First-principles data

orthorhombic WVCN [Pmm2]
functional: SevenNet-l3i5 (machine-learned potential)
modulus of rigidity (Hill average): 177.0 GPa
modulus of elasticity (Hill average): 457.5 GPa
Poisson's ratio ν_H in the Hill approximation: 0.292
polycrystalline P-wave velocity: 7.352 km s⁻¹
polycrystalline shear wave velocity: 3.983 km s⁻¹
Debye temperature Θ_D from the average sound velocity: 620.4 K

LaZn2GaAs [P4/nmm]
functional: PET-OMat-S (machine-learned potential)
modulus of rigidity (Hill average): 22.05 GPa
modulus of elasticity (Hill average): 59.63 GPa
C11: 98.31 GPa
C12: 50.15 GPa
C13: 50.87 GPa
C33: 105.0 GPa